Calculated properties

At the DFT (PBEsol) level, ordered Al$_{0.6}$Ga$_{0.4}$N [I$\bar{4}$m2] shows a minimum optical phonon frequency ω$_{min}$ at the Γ point (imaginary modes negative) of 154.1 1/cm.
At the PET-MAD-S 1.6 (machine-learned potential) level, Zn$_2$BeMg$_2$Te$_5$ [I$\bar{4}$m2] shows a minimum optical phonon frequency ω$_{min}$ at the Γ point (imaginary modes negative) of 42.63 1/cm.